DFT-HSE06 gives an O vacancy near the interface of orthorhombic Hf0.5Zr0.5O2(100) on amorphous SiO2 (0.6 Å into the amorphous SiO2 from interface 1, at a site bonded to 1 Hf + 1 Si) (remark: one site in one model; one charge is only metastable; includes a wider rearrangement of the stack; not converged with the cell's size; this method missed its lab check; includes rebonding) a vertical level above valence band of orthorhombic Hf0.5Zr0.5O2 (charge +1 to +2) of 0.77 eV, a Franck-Condon relaxation energy in charge state +2 after the vertical transition from +1 of 4.83 eV and a configuration-coordinate difference ΔQ between the +2 and +1 charge states of 19.9 amu^½ Å.